{"formula": "bismuth (Bi)", "sg": "Pnma, #62", "case": "initialized in the P21/m phase", "xc": "PBEsol+D3(BJ)", "remark": "doubtful: it includes the strain energy of another functional's geometry", "relative energy E_rel (reference: Pnma structure) [meV/atom]": -0.06}
{"formula": "cotunnite-type SnCl2", "sg": "Pnma", "case": "started as P21/c", "xc": "LAK", "remark": "doubtful: it includes the strain energy of another functional's geometry", "relative energy E_rel (reference: Pnma structure) [meV/atom]": 0.11}
{"formula": "1T-hafnium diselenide", "xc": "DFT (LDA)", "relative energy E_rel (reference: Pnma structure) [meV/atom]": -167.2}
{"formula": "intermetallic BaAu", "sg": "Pm-3m, #221", "xc": "N12-SX", "remark": "doubtful: it includes the strain energy of another functional's geometry", "relative energy E_rel (reference: Pnma structure) [meV/atom]": 32.09}
{"formula": "platinum palladium silicide (PtPdSi)", "sg": "F-43m, #216", "xc": "vdW-DF3-opt1", "remark": "doubtful: it includes the strain energy of another functional's geometry", "relative energy E_rel (reference: Pnma structure) [meV/atom]": 49.57}
{"formula": "sodium titanium oxide (NaTi2O4)", "sg": "Fd-3m, #227", "xc": "PBEsol+SOC", "remark": "doubtful: it includes the strain energy of another functional's geometry", "relative energy E_rel (reference: Pnma structure) [meV/atom]": 18.73}
{"formula": "carbon dioxide-III", "sg": "Cmce, #64", "xc": "DFT (LDA)", "remark": "doubtful: it includes the strain energy of another functional's geometry", "relative energy E_rel (reference: Pnma structure) [meV/atom]": -5.07}
{"formula": "TaRh2", "sg": "C2/m", "xc": "PET-OMat-S (machine-learned potential)", "relative energy E_rel (reference: Pnma structure) [meV/atom]": 8.93}
{"formula": "tantalum platinum silicide (TaPtSi)", "sg": "F-43m, #216", "xc": "RPA@r²SCAN", "relative energy E_rel (reference: Pnma structure) [meV/atom]": 429.9}
{"formula": "thallium lead bromide (TlPbBr3)", "sg": "R-3c, #167", "xc": "PET-OMAD-S (machine-learned potential)", "relative energy E_rel (reference: Pnma structure) [meV/atom]": 48.33}
{"formula": "tetragonal calcium titanate", "sg": "I4/mcm, #140", "xc": "revTPSS", "remark": "doubtful: it includes the strain energy of another functional's geometry", "relative energy E_rel (reference: Pnma structure) [meV/atom]": 16.07}
{"formula": "zirconium monogermanide (ZrGe)", "sg": "P63/mmc, #194", "case": "optimized from the NiAs prototype", "xc": "PET-OMAD-S (machine-learned potential)", "relative energy E_rel (reference: Pnma structure) [meV/atom]": 279.1}
{"formula": "cesium lead bromide (CsPbBr3)", "sg": "R-3c, #167", "xc": "SevenNet-0 (machine-learned potential)", "relative energy E_rel (reference: Pnma structure) [meV/atom]": 8.45}
{"formula": "uranium diantimonide (USb2)", "sg": "P4/nmm, #129", "xc": "DFT (LDA)", "remark": "not the ground state; doubtful: it includes the strain energy of another functional's geometry", "relative energy E_rel (reference: Pnma structure) [meV/atom]": -47.88}